DFT results

Task: estimate the transition-state theory on HSE06-D3(BJ)//r2SCAN+rVV10 result for the reaction [C6H6N]H* + Ru(EtCp)2 → [C6H6N]Ru(EtCp)* + EtCpH (Ru(EtCp)2 = bis(ethylcyclopentadienyl)ruthenium) at a full inhibitor layer of aniline (bound by aniline → aniline*; 3.3 per nm²), less one molecule per cell, on HfO₂ (amorphous, 6.7 surface F per nm²) (1.19 nm² cell, gas at 10 Pa) (remark: not checked against measurements; an unconfirmed saddle; one patch of a glass that a learned potential made; other bonds change too; the slab has a lower form; with estimated vibrations).
Answer: log10 of the net turnover frequency in s⁻¹ at 150 °C, neglecting competing reactions -27.5, log10 of the net turnover frequency in s⁻¹ at 250 °C, neglecting competing reactions -22.4 and log10 of the net turnover frequency in s⁻¹ at 350 °C, neglecting competing reactions -19.0

Q: What does optB88-vdW//r2SCAN+rVV10 give for the reaction Ru(acac)2(CO)2 → C12H13O6Ru* + H* (by C-H scission, with the H going to the surface's N; Ru(acac)2(CO)2 = bis(acetylacetonato)dicarbonylruthenium) at a full inhibitor layer of aniline (bound by aniline → C6H6N* + ½ H2; 4.5 per nm²) on bare TiN(100) (1.78 nm² cell) (remark: not checked against measurements; from a constrained structure, not a true saddle)?
A: The transition-state energy referenced to the reactants at infinite separation is 3.49 eV, the reaction barrier from the adsorbed state is 4.29 eV and the inhibitor-induced shift in transition-state energy (inhibited minus uninhibited surface, each at its best site) is 5.38 eV.

Q: What does transition-state theory on optB88-vdW//r2SCAN+rVV10 give for tetrakis(dimethylamido)zirconium adsorbed on a full inhibitor layer of butanethiol (bound by BuSH → C4H9S* + ½ H2; 6.1 per nm²), less one molecule per cell, on bare W(110) surface (1.48 nm² cell) (remark: not checked against measurements; the reference layer relaxed to a lower form; with estimated vibrations)?
A: The log10[k_des,mol (s⁻¹)] at 150 °C is 9.6, the log10[k_des,mol (s⁻¹)] at 250 °C is 11.4 and the log10[k_des,mol (s⁻¹)] at 350 °C is 12.6.

Task: estimate the transition-state theory on rev-vdW-DF2//r2SCAN+rVV10 result for the reaction O-H* + InMe3 → O-InMe2* + CH4 (InMe3 = trimethylindium) at a full inhibitor layer of (dimethylamino)trimethylsilane (bound by SiMe3(NMe2) + H* → SiC3H9* + C2H7N; 2.7 per nm²) on amorphous Al₂O₃ surface bearing 7.2 OH groups per nm² (1.11 nm² cell, gas at 10 Pa) (remark: not checked against measurements; from a constrained structure, not a true saddle; one patch of a glass that a learned potential made; the separated products may be too high; the slab has a lower form; with estimated vibrations).
Answer: log10 of the net turnover frequency in s⁻¹ at 150 °C, neglecting competing reactions -8.3, log10 of the net turnover frequency in s⁻¹ at 250 °C, neglecting competing reactions -6.9 and log10 of the net turnover frequency in s⁻¹ at 350 °C, neglecting competing reactions -5.9

Q: What does transition-state theory on optB88-vdW//r2SCAN+rVV10 give for the reaction N-H* + MoO2Cl2 → N-MoO2Cl* + HCl at a full inhibitor layer of butanethiol (bound by BuSH + NH2* → C4H9S* + NH3; 3.4 per nm²), less one molecule per cell, on dimerized Si(100)-(2×1) slab bearing one NH₂ per dimer along one side of the row and one H per dimer along the other (1.18 nm² cell, gas at 10 Pa) (remark: not checked against measurements; an unconfirmed saddle; with estimated vibrations)?
A: The Arrhenius activation energy E_a with the adsorbed state as initial state, T = 400 °C is 1.27 eV, the base-10 logarithm of the unimolecular rate constant from the adsorbed state in s⁻¹ at 400 °C is 3.7 and the base-10 logarithm of the reactive sticking coefficient, 400 °C is -4.8.

Task: estimate the optB88-vdW//r2SCAN+rVV10 result for the reaction 2 C3H4F3S* → (C3H4F3S)2 at a full inhibitor layer of CF3C2H4SH (bound by CF3C2H4SH → C3H4SF3* + ½ H2; 6.1 per nm²) on bare Cu(111) (1.48 nm² cell) (remark: r2SCAN+rVV10 missed its lab check on layers' densities and losses).
Answer: ΔE_r (gaseous product desorbed) 1.83 eV

Task: estimate the transition-state theory on optB88-vdW//r2SCAN+rVV10 result for dimethylamine adsorbed on a full inhibitor layer of (dimethylamino)trimethylsilane (bound by SiMe3(NMe2) + H* → SiC3H9* + C2H7N; 0.7 per nm²) on methylated amorphous SiO₂ as a model for SiOCH, with 2.8 Si–CH₃ nm⁻² and 1.4 OH nm⁻² (1.45 nm² cell) (remark: r2SCAN+rVV10 missed its lab check on layers' densities and losses; one patch of a glass that a learned potential made; the slab may have a lower form).
Answer: log10[k_des,mol (s⁻¹)] at 150 °C 11.2, log10[k_des,mol (s⁻¹)] at 250 °C 12.1, log10[k_des,mol (s⁻¹)] at 350 °C 12.6 and log10[k_des,mol (s⁻¹)] at 450 °C 12.9

Q: What does transition-state theory on r2SCAN+rVV10 give for the reaction O-H* + Mo(C6H6)2 → O-Mo(C6H6)(C6H6·H)* on Mo native oxide, modeled as a-MoO₃ with 4.1 OH/nm² (1.46 nm² cell, gas at 10 Pa) (remark: this method missed its lab check on sticking probabilities; a higher saddle may lie on the way; a lower path may exist; a structure isn't fully relaxed; an unconfirmed saddle; an upper limit; one patch of a glass that a learned potential made; with estimated vibrations)?
A: The base-10 logarithm of the Arrhenius A factor for reaction from the adsorbed precursor state in s⁻¹ at 250 °C is 15.0 and the base-10 logarithm of the unimolecular rate constant from the adsorbed state in s⁻¹ at 250 °C is 1.0.

Task: estimate the transition-state theory on optB88-vdW//r2SCAN+rVV10 result for the reaction N-H* + Ru(tmm)(CO)3 → N-Ru(CO)3(tmm·H)* (Ru(tmm)(CO)3 = tricarbonyl(trimethylenemethane)ruthenium) at a full inhibitor layer of pinacolborane (bound by HBpin + H* → BC6H12O2* + H2; 1.7 per nm²), less one molecule per cell, on amorphous Si₃N₄ film surface with NH₂ and NH site densities of 4.3 and 4.3 nm⁻², respectively (1.16 nm² cell, gas at 10 Pa) (remark: not checked against measurements; its edge-sharing tetrahedra may be unusually reactive; one patch of a glass that a learned potential made; the slab has a lower form; with estimated vibrations).
Answer: Arrhenius activation energy E_a with the adsorbed state as initial state, T = 250 °C 1.03 eV, base-10 logarithm of the unimolecular rate constant from the adsorbed state in s⁻¹ at 250 °C 3.3, log10(k_rev/s⁻¹) at 250 °C 8.1 and log10 of the site-normalised forward rate (s⁻¹) at 250 °C, reverse step neglected -1.8

Task: estimate the rev-vdW-DF2//r2SCAN+rVV10 result for the reaction O-[C3H9Si]* + MoO2Cl2 → O-MoOCl2(O[C3H9Si])* at a full inhibitor layer of (dimethylamino)trimethylsilane (bound by SiMe3(NMe2) + H* → SiC3H9* + C2H7N; 2.8 per nm²), less one molecule per cell, on hydroxylated wurtzite ZnO(0001), with 5.6 bridging OH per nm² (1.44 nm² cell) (remark: not checked against measurements; an unconfirmed saddle; other bonds change too; the polar slab has an unscreened field).
Answer: transition-state energy referenced to the reactants at infinite separation 0.16 eV and reaction barrier from the adsorbed state 2.16 eV

Task: estimate the transition-state theory on r2SCAN+rVV10 result for the reaction MoOF3* + H2 → MoHOF2* + HF on wurtzite CoO(0001) with 5.7 bridging OH per nm² (a model of cobalt's native oxide), carrying the product of MoOF4 → MoOF3* + F* (1.40 nm² cell, gas at 10 Pa) (remark: not checked against measurements; a lower path may exist; a spin crossing wasn't calculated; the precursor's own reaction is doubtful; the products lie above the transition state; the saddle covers only part of the step).
Answer: log10 of the net turnover frequency in s⁻¹ at 150 °C, neglecting competing reactions -13.8, log10 of the net turnover frequency in s⁻¹ at 250 °C, neglecting competing reactions -10.1, log10 of the net turnover frequency in s⁻¹ at 350 °C, neglecting competing reactions -7.6 and log10 of the net turnover frequency in s⁻¹ at 450 °C, neglecting competing reactions -5.8

Task: estimate the r2SCAN+rVV10 result for H2O adsorbed on a full inhibitor layer of butyl(dimethylamino)dimethylsilane (bound by SiMe2(nBu)(NMe2) → SiC8H20N* + ½ H2; 1.9 per nm²) on bare Ru(0001) (1.57 nm² cell) (remark: this method missed its lab check on layers' densities and losses).
Answer: non-dissociative adsorption energy (negative if bound) -0.43 eV

Q: What does rev-vdW-DF2//r2SCAN+rVV10 give for an inhibitor layer of 1-hexene (bound by BuCHCH2 → BuCHCH2*) on bare Mo(110) (1.54 nm² cell) (remark: r2SCAN+rVV10 missed its lab check on layers' densities and losses; another form of the layer is likelier)?
A: The reaction energy per molecule for raising the grafting density from 0 to 0.7 nm⁻² is -2.12 eV.

Q: What does transition-state theory on rev-vdW-DF2//r2SCAN+rVV10 give for the reaction MoF5* + H2 → MoHF4* + HF on amorphous WO3 with 4.1 OH per nm² (a model of tungsten's native oxide), carrying the product of MoF6 → MoF5* + F* (1.46 nm² cell, gas at 10 Pa) (remark: not checked against measurements; a higher saddle may lie on the way; an unconfirmed saddle; one patch of a glass that a learned potential made; the precursor's own reaction is doubtful)?
A: The Arrhenius activation energy E_a with the adsorbed state as initial state, T = 250 °C is 1.63 eV, the base-10 logarithm of the unimolecular rate constant from the adsorbed state in s⁻¹ at 250 °C is -5.1 and the base-10 logarithm of the reactive sticking coefficient, 250 °C is -18.3.

Task: estimate the transition-state theory on optB88-vdW//r2SCAN+rVV10 result for bis(ethylcyclopentadienyl)ruthenium adsorbed on a full inhibitor layer of (dimethylamino)trimethylsilane (bound by SiMe3(NMe2) + H* → SiC3H9* + C2H7N; 3.3 per nm²), less one molecule per cell, on Si₀.₅Ge₀.₅(100) with Si–Ge dimers each carrying OH on the Si and H on the Ge, the OH alternating sides along the row (1.22 nm² cell) (remark: not checked against measurements; one random arrangement of the alloy; with estimated vibrations).
Answer: Arrhenius activation energy of molecular desorption at 250 °C 1.12 eV, log10[k_des,mol (s⁻¹)] at 150 °C 4.9, log10[k_des,mol (s⁻¹)] at 250 °C 7.5 and log10[k_des,mol (s⁻¹)] at 350 °C 9.2